La2Fe17 (R-3m) by PBEsol => D(E) averaged from about 0.4 eV below to about 0.4 eV above EF 1.425 states/eV per atom, degree of spin polarisation around EF -5.32 %, maximum spin magnetic moment on a single atom 2.443 μ_B
V8Ga4BC3 (R3m), under biaxial strain of -0.8% in the (0001) plane by v2-sregTM => D(E) averaged from about 0.4 eV below to about 0.4 eV above EF 0.505 states/eV per atom
ordered Hf0.25Zr0.25Ti0.5NbGe (Amm2), 4 GPa by r2SCAN => D(E) averaged from about 0.4 eV below to about 0.4 eV above EF 0.509 states/eV per atom
MoPtB2 (Pnma) by r2SCAN => D(E) averaged from about 0.4 eV below to about 0.4 eV above EF 0.260 states/eV per atom
C2Cl4N3Bi (Cmcm) by rVV10 => D(E) averaged from about 0.4 eV below to about 0.4 eV above EF 0.551 states/eV per atom
AgMg5 (I4/mcm), on the lattice of AgIn5 by HSEsol => D(E) averaged from about 0.4 eV below to about 0.4 eV above EF 0.348 states/eV per atom
PtNiSi2 (Pm), +0.8% biaxial strain in the (001) plane by r2SCAN => D(E) averaged from about 0.4 eV below to about 0.4 eV above EF 0.267 states/eV per atom, E_strained − E_unstrained 1.552 meV per atom, mean biaxial stress (tension positive) 2.311 GPa
ordered ZrS0.5Se1.25Te0.25 (P3m1), under biaxial strain of -0.5% in the (0001) plane by SOGGA => D(E) averaged from about 0.4 eV below to about 0.4 eV above EF 0.208 states/eV per atom
ZrNb2Si2C5 (P3m1), P3m1 configuration, 30% heteroatomic pairs by BEEF-vdW => D(E) averaged from about 0.4 eV below to about 0.4 eV above EF 0.311 states/eV per atom
Pd2CuPb (Pmmn) by LDA => D(E) averaged from about 0.4 eV below to about 0.4 eV above EF 0.406 states/eV per atom
Hf5Ti3W6 (Pm) by r2SCAN => D(E) averaged from about 0.4 eV below to about 0.4 eV above EF 1.157 states/eV per atom
W2MnPtNi2 (P4mm), -0.8% biaxial strain in the (100) plane by HSE06 => D(E) averaged from about 0.4 eV below to about 0.4 eV above EF 0.514 states/eV per atom, maximum spin magnetic moment on a single atom 3.925 μ_B
Sn5SiGe6 (P3m1), -2% biaxial strain in the (0001) plane by LDA => D(E) averaged from about 0.4 eV below to about 0.4 eV above EF 0.085 states/eV per atom
L10-ordered MnGa, uniaxially strained by +3% along [110] by OFR2 (remark: not the ground state) => D(E) averaged from about 0.4 eV below to about 0.4 eV above EF 0.894 states/eV per atom, maximum spin magnetic moment on a single atom 2.485 μ_B
ordered NbHfS3.5Te0.5 (Pm) by LDA => D(E) averaged from about 0.4 eV below to about 0.4 eV above EF 0.627 states/eV per atom
MnFe9CoPt (I4/mmm), I4/mmm configuration, 0% heteroatomic pairs by PBEsol => D(E) averaged from about 0.4 eV below to about 0.4 eV above EF 1.003 states/eV per atom, degree of spin polarisation around EF 3.84 %, maximum spin magnetic moment on a single atom 2.518 μ_B, total-energy difference E − E(ordered P4mm) -1.585 meV per atom